crystal	symmetry	system	functional	remark	result	expt.
a free-standing (001) film of 4 cation layers cut from monoclinic (P21/c) ZrO2	-	with 2 H2O taken up on each face per 27 Å² cell	r2SCAN+rVV10	not checked against measurements	CN_eff (cation layer 1 from the surface, two-face average) 6.6; CN_eff (cation layer 2 from the surface, two-face average) 6.7	-
clean ruthenium (0001) surface	-	reaction MeSH → SMe* + H* (by S-H scission; MeSH = methanethiol), 1.01 nm² cell, gas at 10 Pa	transition-state theory on optB88-vdW//r2SCAN+rVV10	r2SCAN+rVV10 missed its lab check on sticking probabilities	Arrhenius activation energy E_a with the adsorbed state as initial state, T = 250 °C 0.18 eV; log10 of the rate constant from the adsorbed state in s⁻¹ at 250 °C 10.8; log10 k_r (reverse reaction, k_r in s⁻¹) at 250 °C -1.9; log10 of the reactive sticking probability at 250 °C 0.0	-
nitrogen outdiffusion at the molybdenum (110) surface	-	the most weakly bound atom of an adsorbed layer of 5.3 N atoms/nm² (3 per cell), with the others left on the surface, from its most stable site 2.15 to 4.3 Å deep to that up to 2.15 Å deep	RPBE on rescaled rev-vdW-DF2 geometries	not checked against measurements	energy barrier for the entire pathway, neglecting zero-point vibrational energy 1.22 eV	-
amorphous-phase InGaZnO₄	-	O atom (neighbours Ga at 1.82 Å (which has 4 O), Ga at 1.84 Å (4 O), Zn at 2.05 Å (6 O); 2.88 Å from the defect) at an O vacancy (charge 0; the missing O was bonded to 2 Ga and 1 Zn; nearest metals Ga at 1.1 Å, Zn at 2.1 Å, Ga at 2.8 Å, Ga at 3.0 Å and Ga at 3.2 Å)	DFT (r2SCAN)	not checked against measurements; a learned potential made the glass; with the core hole its sign may differ	initial-state ΔBE(O 1s) vs. the O mean in the defect-free film -0.27 eV; change in the atom's initial-state O 1s binding energy on introducing the defect -0.62 eV	-
bare GaN(10-10)	-	Cl atom (in ClMoO2; bonded to Mo, and to Ga of the surface) of the adsorbed product of the step MoO2Cl2 → MoO2Cl* + Cl*, coverage 1.01 per nm²	r2SCAN ΔSCF on r2SCAN+rVV10 geometries	its lab check passed, but had no case like this; the product may have lower forms	Cl 2p3/2 binding energy (referenced to the vacuum level of the adsorbate-free surface, calibrated to one measured line) 204.01 eV	-
β-trisilicon tetranitride	-	Vac_{Si} defect, charge -1, spin 1/2, about C1 symmetry, nucleus: Si with 4 N at 1.69 to 1.74 Å, 1.69 Å from the atom with the most spin	PBEsol on HSE06 geometries	the isotropic part lacks core polarization	²⁹Si isotropic hyperfine coupling constant 17.4 MHz; silicon-29 dipolar hyperfine coupling constant (A∥ − A_iso)/2 -2.12 MHz	-
amorphous InGaZnO_x (In/Ga/Zn molar ratio 5/1/3)	-	Ga atom (bonded to 4 O at 1.77 to 1.95 Å), defect-free, quenched sample 1	r2SCAN with semicore states	such values missed their lab check; a learned potential made the glass	⁷¹Ga quadrupole coupling constant (C_Q) 24.0 MHz	-
aqueous cleavage of the Si-O bond of Si(OPO(OH)2)(OSiH3)2-OSiH3 (a cluster model of SiO2) by HF with H3O⁺	-	3 further explicit waters, etchant at 1 mol/L, its parts already together, associative path	ωB97M-V/SMD//B3LYP-D4	this method missed its lab check	Gibbs free energy barrier at 25 °C (largest rise from the reactants or any preceding minimum) 45.6 kJ/mol; log10(k_Eyring/s⁻¹) per bond at 25 °C with 1 mol/L pre-associated etchant 4.8	-
zirconium disilicide	Cmcm, no. 63	(021) facet, outer planes as cut: Si/Si/Si/Si at depths of 0.0/0.4/1.3/1.6 Å, axes: 3.7 × 14.8 × 3.7 Å	RPBE//rev-vdW-DF2	not checked against measurements; the surface reconstructs far from this termination	work function Φ 4.69 eV	ZrSi2 (Cmcm): work function = 3.9 eV (approximate mid-value of reported values)
a regular In-O bond near the interface of amorphous SiO2 on amorphous InGaZnO4 (model 2)	-	0.2 Å into the amorphous SiO2 from interface 2, total charge 0, reaction: In-O + H2 → In-H + H-O	HISS	one path at one site in one model; may include a change elsewhere in the stack; not checked against measurements	forward energy barrier 1.39 eV; reverse energy barrier 0.34 eV; energy of the final state relative to the initial state 1.05 eV	-
HF/MgO(100) (5.7 molecules nm⁻² adsorbed on the clean surface)	-	1.41 nm² cell	r2SCAN+rVV10	a rebuilt layer, which a real surface needn't reach	avg. Bader partial charge prior to modification, surface O binding 1 added H -1.74 e; mean atoms-in-molecules (AIM) Bader charge after the modification for surface O having 1 added H in its coordination shell -1.48 e; initial mean bond distance to back-bonded Mg neighbours, intact bonds, for surface O that takes up 1 added H 2.106 Å; post-modification average O–Mg back-bond distance (unbroken bonds) at surface O sites with 1 added H 2.049 Å	-
scandium monogermanide	Cmcm, no. 63	(110) top surface, current in that plane and perpendicular to [001], single crystal with fully diffuse surfaces	r2SCAN + a Boltzmann size-effect model	not checked against measurements; its bulk resistivity comes from a calculation that missed its lab check	resistivity at 295 K for a film thickness of 5 nm 59.6 μΩ cm; resistivity at 295 K for a film thickness of 10 nm 48.6 μΩ cm; resistivity at 295 K for a film thickness of 20 nm 42.9 μΩ cm	-
CH₃C(CH)N(ads) → CH₃C(C)N(ads) + H(ads) on Al-terminated Al₃Ta(110)	-	-	rev-vdW-DF2	this method missed its lab check; no saddle, as the path falls straight to the products	maximum energy along the proposed reaction path, relative to the adsorbed reactant 1.41 eV	-
RuAl(110) (clean surface)	-	N atom (in C5H16NSi2; bonded to H and 2 Si, and to Ru of the surface) of reacted SiMe3(NHSiMe3) (split into C5H16NSi2 (on Ru) and CH3 (on Ru)), coverage 1.00 per nm²	r2SCAN ΔSCF on r2SCAN+rVV10 geometries	not checked against measurements; other products may be lower	core-level N 1s binding-energy shift (relative to N bonded to H and 2 Si in gaseous SiMe3(NHSiMe3), after adding the adsorbate-free surface's work function) -0.41 eV; initial-state part of the N 1s shift (relative to N bonded to H and 2 Si in gaseous SiMe3(NHSiMe3), after adding the adsorbate-free surface's work function) 2.12 eV; final-state (screening) part of the N 1s shift (relative to N bonded to H and 2 Si in gaseous SiMe3(NHSiMe3), after adding the adsorbate-free surface's work function) -2.53 eV	-
the reaction Al(N(CH3)2)(acac)* → Al(acac)* + N(CH3)2* on Al-terminated θ-CuAl2(001)	-	acac: acetylacetonate	rev-vdW-DF2	-	stretched Al-N bond length in the TS geometry (bond breaking) 3.13 Å; magnitude of the imaginary vibrational wavenumber at the saddle point, slab kept rigid 76 1/cm; net Bader charge on the adsorbate in the activated complex -2.05 e; ZPE correction to the forward barrier -0.06 eV	-
clean anatase TiO₂(101)	-	etch step *TiCl + HCl(g) → *TiCl-Cl + H (on 1 O) (HCl splitting its H-Cl bond; once the site has reacted with 1 HCl), 1.16 nm² cell	r2SCAN+rVV10	not checked against measurements; other bonds change too; the product isn't quite the equation's	ΔE from the separated reactants to the product -1.13 eV	-
pseudomorphic vanadium on a bare ZrN (100) surface	-	1 monolayer	r2SCAN+rVV10	-	work function (WF) 3.25 eV; nearest-neighbor distance from the first layer to substrate N 2.02 Å; Bader charge per atom in the first layer 0.14 e; size of the outermost atomic layer's Hirshfeld spin moment, per atom 2.76 μB; top-layer d-band centroid relative to the Fermi energy 1.23 eV	-
clean tungsten (110) surface	-	reaction [C3H8N]* + Hf(NMe2)4 → NMe2* + [C3H8N]Hf(NMe2)3* (Hf(NMe2)4 = tetrakis(dimethylamido)hafnium) at a full inhibitor layer of trimethylamine (bound by NMe3 → C3H8N* + ½ H2; 3.4 per nm²), 1.48 nm² cell, gas at 10 Pa	transition-state theory on rev-vdW-DF2//r2SCAN+rVV10	not checked against measurements; a structure isn't fully relaxed; from a constrained structure, not a true saddle; the final products' energy is unknown; with estimated vibrations	common logarithm of the net per-site reaction rate in s⁻¹ at 150 °C, competition from other reactions ignored -30.8; common logarithm of the net per-site reaction rate in s⁻¹ at 250 °C, competition from other reactions ignored -26.3; common logarithm of the net per-site reaction rate in s⁻¹ at 350 °C, competition from other reactions ignored -23.1	-
free-standing 2H-WSe₂ monolayer with an Mo interstitial inside the layer	-	-	hybrid DFT (HSE06)	the same atoms are lower as another defect; such sites, shapes and spins missed their lab check	total spin magnetization for charge state 0 0.0 μB; shortest Mo–Se bond length, charge state 0 2.49 Å; q_Bader(Mo), charge state 0 0.81 e; total spin magnetization for charge state -1 1 μB; shortest Mo–Se bond length, charge state -1 2.49 Å; q_Bader(Mo), charge state -1 0.80 e	-
N dangling bond (back-bonded to two Ga and one Al) near the Al₂O₃/Al₀.₂₅Ga₀.₇₅N(0001) interface	-	1.1 Å into the Al0.25Ga0.75N from interface 2, the N face, (000-1), of Al0.25Ga0.75N against Al2O3, total charge 0, reaction: N• + H2 → N-H + H	LC-ωPBE	one path at one site in one model; a doubtful saddle; no saddle lies above both ends; not checked against measurements	TS energy referenced to the separated reactants, neutral dangling bond and gas-phase H₂ 0.85 eV	-
gas-phase fragmentation of the rearranged ZrH₂F₂⁺ cation to F⁺ and neutral ZrH₂F	-	-	ωB97M-V//ωB97X-D3(BJ)	not checked against measurements	ΔE of dissociation at 0 K 15.71 eV	-
gas-phase reaction WOCl4 → WOCl3 + Cl	-	-	CCSD(T)//PBE0-D3(BJ)	-	BDE at 298 K 275.6 kJ/mol	-
TiN(111) with θ(O) = 1 at the next N sites and θ(H) = 1/3 on top of the O	-	reaction O-H* + AlMe3 → O-AlMe2* + CH4 (AlMe3 = trimethylaluminium), 0.93 nm² cell	r2SCAN+rVV10	-	H–C separation at the saddle point for the bond that forms 1.41 Å; Al–O separation at the saddle point for the bond that forms 1.85 Å; d_TS(O–H) of the bond cleaved in the reaction 1.19 Å; d_TS(Al–C) of the bond cleaved in the reaction 2.13 Å; lower bound on ν_imag of the transition state 931 1/cm; zero-point correction to the TS energy referenced to the separated reactants -0.02 eV	-
amorphous InGaZnO_x (In/Ga/Zn molar ratio 1/3/2)	-	O atom (bonded to 1 Ga and 3 Zn; 3.17 Å from the defect) at interstitial H (charge -1; as a hydroxyl; nearest metals Ga at 2.3 Å, Zn at 2.5 Å, Ga at 2.8 Å, Zn at 2.8 Å and Ga at 2.9 Å)	LAK on r2SCAN geometries	such values missed their lab check; a learned potential made the glass; metals trap two of the electrons, and in HSE06 such forms are almost never as stable as charge +1	C_Q(¹⁷O) 2.26 MHz	-